{"compound": "low-density amorphous InGaZnO4 (4.75 g/cm³)", "system": "O atom (neighbours Ga at 1.84 Å (which has 4 O), Zn at 1.88 Å (3 O), Ga at 1.98 Å (3 O); 3.1 Å from the defect) at an O vacancy (charge 0; the missing O was bonded to 1 Ga and 2 Zn; nearest metals Ga at 1.5 Å, Zn at 1.7 Å, Zn at 2.8 Å, In at 3.1 Å and Ga at 3.6 Å), convolved with a 1 eV broadening function, energies calibrated on the observed peak of ZnO", "method": "r²SCAN with half a core hole", "remark": "such values missed their lab check; a learned potential made the glass", "onset of the O K-edge absorption (where the cross-section reaches 0.25 Mb) [eV]": 532.15, "centroid of the O K-edge absorption (over 528 to 548 eV) [eV]": 538.67, "peak energy of the O K-edge absorption (1st of 2 peaks) [eV]": 534.5, "peak energy of the O K-edge absorption (2nd of 2 peaks) [eV]": 537.8}
{"compound": "gaseous ClO3F⁻", "system": "doublet, anion of: fluorotrioxochlorine", "method": "ωB97X-D3(BJ)", "Cl-O distance (center to ligand) [Å]": 1.456, "Cl-F distance [Å]": 2.157, "smallest F-Cl-O angle [degrees]": 108, "largest F-Cl-O angle [degrees]": 109, "O-Cl-O angle [degrees]": 110}
{"compound": "BH3* + Cl* → BH2* + HCl* on Mo(110) predosed to 8.9 Cl per nm²", "system": "A = 1.12 nm²", "method": "harmonic transition-state theory on RPBE//rev-vdW-DF2", "remark": "the layer rearranges into a higher form than its reference, and a lower one may exist", "log10 of the forward rate constant in s⁻¹ (200 °C, per site at unit coverages)": 6.0, "log10 of the forward rate constant in s⁻¹ (300 °C, per site at unit coverages)": 7.3, "log10 of the forward rate constant in s⁻¹ (400 °C, per site at unit coverages)": 8.3, "log10 of the backward rate constant in s⁻¹ (300 °C, per site at unit coverages)": 1.1}
{"compound": "c-elemental silicon", "system": "Al_{Si}–In_{Si} center, -1 charge state, S = 1/2, near-C3v symmetry", "method": "DD-PBE0 on HSE06 geometries", "net spin on all the Al atoms [electrons]": 0.26, "net spin on all the In atoms [electrons]": 0.23, "net spin on all the Si atoms [electrons]": 0.51}
{"compound": "HF-promoted aqueous Si–Br hydrolysis in SiH(SiH3)2–Br (a model cluster for Si after halogen etching)", "system": "3 added explicit waters, c(etchant) = 1 mol/L, along the associative path", "method": "PBE0-D3(BJ)/SMD//B3LYP-D4", "remark": "this method missed its lab check; no saddle was found, so a constrained structure stands in for it", "Gibbs energy of the first transition state relative to the separated reactants (Si-O forms, 25 °C) [kJ/mol]": 34.7}
{"compound": "wurtzite aluminium nitride", "space_group": "P63mc", "system": "Cd_{Al}, lowest-energy configuration for each charge state", "method": "HSE06", "remark": "not checked against measurements", "lowest principal value of the elastic dipole (positive if it expands the crystal) (charge 0) [eV]": 9.9, "middle principal value of the elastic dipole (positive if it expands the crystal) (charge 0) [eV]": 15.2, "highest principal value of the elastic dipole (positive if it expands the crystal) (charge 0) [eV]": 15.2}
{"compound": "α-cristobalite SiO2(101) slab with single (Q3) silanols at a coverage of 4.9 nm⁻²", "system": "C atom (in C2H7HfO2S; bonded to 3 H and O; one of 2 alike) of the adsorbed product of the step O-Hf(OMe)3* + H2S → O-Hf(OMe)2(SH)* + MeOH (earlier: Hf(OMe)4 monomer binds at O-H and loses OMe as MeOH), adsorbed at an areal density of 0.61/nm²", "method": "PBEsol ΔSCF on r²SCAN+rVV10 geometries", "remark": "its lab check passed, but had no case like this; the product may have lower forms", "core-level C 1s binding energy (from the vacuum level of the adsorbate-free surface, calibrated to one measured line) [eV]": 291.76}
{"compound": "adsorbed CH3N on N/Ti-terminated TiN(100)", "method": "rev-vdW-DF2", "remark": "this method missed its lab check", "formation energy (against CH4(g), NH3(g) and H2(g)) [eV]": 1.33}
{"compound": "gas-phase dissociative electron attachment e⁻ + SiCl2(NMe2) → SiCl(NMe2) + Cl⁻", "method": "ωB97M-V//ωB97X-D3(BJ)", "remark": "not checked against measurements", "thermochemical threshold energy at 0 K [eV]": -1.01}
{"compound": "gaseous BCl3(NMe3)⁻", "system": "doublet, in loosely held pieces, anion of: trichloro(trimethylamine)boron", "method": "ωB97X-D3(BJ)", "remark": "the ion is at best metastable", "Hirshfeld charge on the B atom [e]": -0.12, "Hirshfeld charge on each Cl atom [e]": -0.26, "Hirshfeld spin population on the B atom": 0.67, "Hirshfeld spin population on each Cl atom": 0.11}
{"compound": "reaction ScBr3(g) + SiH2Cl2(g) → Sc(SiHCl2)Br2(g) + HBr(g)", "method": "ωB97X-D3(BJ)", "reaction entropy at 298 K and 1 bar [J/(mol K)]": -2.6, "zero-point contribution to the reaction enthalpy [kJ/mol]": -7.9}
{"compound": "single N-for-O substitution in an amorphous oxide with cation composition In:Ga:Zn = 5:1:6", "system": "O position with first-shell Zn at 1.90, 1.93 Å and In at 2.09 Å in the undefected host, EF at the CB minimum, (1/2)N2 and (1/2)O2 as energy references", "method": "HSE06 (relaxed in HSE06)", "remark": "a learned potential made the glass; not checked against measurements, and a related check on crystals missed; one site in one model", "formation energy (charge +1) [eV]": 5.39, "formation energy (charge 0) [eV]": 4.57, "formation energy (charge -1) [eV]": 4.02}
{"compound": "amorphous Al2O3 with one added Rh atom", "system": "ensemble mean over amorphous models, lowest-energy site in each", "method": "PBEsol on r²SCAN geometries", "remark": "not checked against measurements; a learned potential made the glass; this method may prefer other sites", "transition level above valence band (+2/+1) [eV]": 1.14, "transition level above valence band (+1/-1) [eV]": 2.29}
{"compound": "a-InGaZnO (In:Ga:Zn = 1:1:2)", "system": "O atom (bonded to 2 In, 1 Ga and 1 Zn; 3.37 Å from the defect) at an O vacancy holding two H (charge +2; as one H on metal and a hydroxyl; the missing O was bonded to 2 In and 2 Zn; nearest metals Zn at 1.8 Å, In at 2.1 Å, In at 2.4 Å, Zn at 3.0 Å and Ga at 3.4 Å)", "method": "HSE06 on r²SCAN geometries", "remark": "such values missed their lab check; a learned potential made the glass; the sign means little, as η is near 1", "quadrupole coupling C_Q of ¹⁷O [MHz]": -2.09}
{"compound": "gaseous HfH4", "system": "name: hafnium tetrahydride", "method": "PBE0-D3(BJ)//ωB97X-D3(BJ)", "remark": "not checked against measurements", "vertical ionization energy [eV]": 10.69, "adiabatic ionization energy (the cation is rearranged) [eV]": 8.85, "vertical electron affinity [eV]": 0.32, "adiabatic electron affinity [eV]": 0.51, "anion vertical detachment energy [eV]": 0.90}
{"compound": "Si(NHSiH3)3-NH2 (silicon nitride cluster model) + H2O at the first intermediate of NH3-assisted Si-N cleavage in aqueous solution", "system": "3 further explicit waters, etchant at 1 mol/L, associative path; at this point: adduct", "method": "ωB97M-V/SMD//B3LYP-D4", "Si-N Wiberg bond order (bond to the leaving group)": 0.71, "intrinsic atomic orbital charge on the central Si [e]": 1.68, "intrinsic atomic orbital charge on the leaving N [e]": -0.98, "Si-O Wiberg bond order (new bond)": 0.46}
{"compound": "unsupported 5-cation-layer ZrO2 (111) slab cleaved from the monoclinic P21/c phase", "system": "adsorbate-free (2 × 1) surface unit cell", "method": "r²SCAN+rVV10", "remark": "not checked against measurements", "surface energy (mean of both faces) [J/m2]": 1.56, "energy relative to the bulk monoclinic (P21/c) phase [meV per cation]": 482.1, "magnitude of the difference between its faces' vacuum levels [eV]": 0.00}
{"compound": "H2S on clean Ir(111)", "system": "molecular adsorption, coverage 0.98 nm⁻²", "method": "r²SCAN+rVV10", "remark": "at best metastable, as a reacted form is lower in r2SCAN+rVV10", "shortest bond from adsorbate S to surface Ir [Å]": 2.32, "largest change in S-H bond length on adsorption [Å]": 0.015}
{"compound": "Al(CH3)F* → AlF* + CH3* on Al-terminated Al3Ta(110)", "method": "RPBE//rev-vdW-DF2", "remark": "this method puts whole depositions too far uphill", "reaction energy (each species adsorbed separately) [eV]": 0.65}
{"compound": "zincblende aluminium antimonide", "system": "Sn_{Sb}, in the q = -1 charge state", "method": "HSE06", "on-site force constant of Sn (in any direction) [eV/Å²]": 9.8}
{"compound": "threefold-coordinated (sp²) amorphous BN", "system": "one HCl molecule, min.-energy site, 1 cell, d(center–nearest atom) = 2.63 Å in pristine glass, min. contact d(H···N) = 1.47 Å", "method": "rev-vdW-DF2 on r²SCAN+rVV10 geometries", "remark": "not checked against measurements; the glass is a bond-switching model; for the intact gas, which may also react with the glass", "solution energy (from the free gas, negative if bound) [eV]": -0.12}
{"compound": "Pd at the Σ3 symmetric tilt boundary with (112) boundary plane and [1-10] tilt axis in fcc Cu", "system": "segregation site: most compressed Cu, boundary area per solute atom = 0.63 nm²", "method": "r2SCAN", "remark": "this method missed its lab check", "segregation energy from a substitutional site in bulk Cu (negative if bound) [eV]": 0.19}
{"compound": "zinc blende GaN with Mg on 12.5% of the cation sites and compensating vacancies on 4.17% of the N sites", "system": "stress-free, one quasi-random Ga42Mg6N46 cell", "method": "r2SCAN", "remark": "not checked against measurements", "energy relative to the wurtzite phase [meV per formula unit]": 28.8}
{"compound": "Si dangling bond (backed by two Si and one O) with added F near the interface of HfO2/nitrided SiO2 on Si(001)", "system": "interface 1 (SiO2 on the upper Si(001) face), 0.4 Å into the Si", "method": "HSE06", "remark": "one site in one model; the site was built around H, so may be tight; a lower structure may be missing; not checked against measurements", "binding energy (positive if bound) relative to interstitial F 6.5 Å into the Si (Fermi level at the VBM of Si) [eV]": 2.53, "binding energy (positive if bound) relative to interstitial F 6.5 Å into the Si (Fermi level at mid-gap of Si) [eV]": 3.38, "binding energy (positive if bound) relative to interstitial F 6.5 Å into the Si (Fermi level at the CBM of Si) [eV]": 3.41}
{"compound": "free pair of neutral aluminum and yttrium atoms", "system": "head-on impact, CM-frame energies, lowest electronic state obtained", "method": "scalar-relativistic CCSD(T)", "remark": "not checked against measurements", "distance of closest approach (at 1000 eV) [Å]": 0.507, "distance of closest approach (at 3000 eV) [Å]": 0.332}
{"compound": "hafnium(IV) bromide", "space_group": "C2/c", "method": "rev-vdW-DF2", "remark": "not checked against measurements; has imaginary modes", "formation energy (from solid Hf and Br₂ gas) [eV/atom]": -1.65}
{"compound": "interstitial H near the interface of SiO2 on Si(110)", "system": "2.2 Å into the Si from interface 1, bonded to 2 Si at charge +1, bonded to 1 Si at charge -1", "method": "HSE06", "remark": "one site in one model; this method missed its lab check", "isotropic Si-29 hyperfine coupling of the atom with the most spin (charge state 0) [MHz]": -116.7}
{"compound": "the asymmetric 22.6° grain boundary (13 -11 3)/(7 13 -9) (Σ13) in L12 Al3Sc", "method": "r²SCAN + Landauer transport", "remark": "this method missed its lab check on pure metals' clean boundaries; a form of nearly equal energy has another resistance", "specific resistance [fΩ m²]": 1.52, "mean electron reflection probability (incident from the (13 -11 3) grain) [%]": 46.6, "mean electron reflection probability (incident from the (7 13 -9) grain) [%]": 45.5, "Landauer conductance per area [×10¹⁵ S/m²]": 0.3024}
{"compound": "clean Cu(111) vs. amorphous SiO2 with 4.1 OH/nm²", "system": "initial uptake of (cyclopentadienyl)tris(dimethylamido)hafnium after the inhibitor 3-hexyne (100 Pa; a layer with a one-molecule gap in each cell wherever it stays), P_prec = 10 Pa", "method": "transition-state theory on r²SCAN+rVV10 (no better than guessing on published processes)", "remark": "this method missed its lab check on sticking probabilities; first steps on ideal surfaces, not a film's selectivity; one patch of a glass that a learned potential made; the slab has a lower form; this approach missed its lab check on selectivity; uptake on Cu(111) is rough", "log10 of the uptake rate on Cu(111) over that on SiO2 (250 °C)": -6.6, "log10 of the uptake rate on Cu(111) over that on SiO2 (350 °C)": -6.6}
{"compound": "SiIN(C(CH3)(NCH3))(CH3)_ad → Me-amd_ad + SiI_ad at the Si-terminated (011) surface of MnP-structured RhSi (b < a < c)", "system": "Me-amd: N,N'-dimethylacetamidinate", "method": "rev-vdW-DF2", "remark": "this method missed its lab check", "activation barrier from the adsorbed reactant [eV]": 0.64}
{"compound": "gas-phase dissociative ionization e⁻ + MeCN → CN + CH3⁺ + 2 e⁻", "system": "parent molecule: acetonitrile", "method": "PBE0-D3(BJ)//ωB97X-D3(BJ)", "thermochemical threshold energy at 0 K [eV]": 15.40}
{"compound": "ruthenium monoaluminide", "space_group": "Pm-3m", "system": "(110)[001] shear at a constant hydrostatic pressure of 4 GPa, other stress components relaxed, stress and strain relative to the hydrostatic state", "method": "r2SCAN", "remark": "run without spin, though a magnetic state lies lower at the highest stress", "true shear stress (at 1.4% shear strain) [GPa]": 1.98, "true shear stress (at 3.5% shear strain) [GPa]": 4.91, "true shear stress (at 7% shear strain) [GPa]": 9.54, "true shear stress (at 10.5% shear strain) [GPa]": 13.6, "true shear stress (at 14% shear strain) [GPa]": 16.7, "true shear stress (at 17.5% shear strain) [GPa]": 18.8}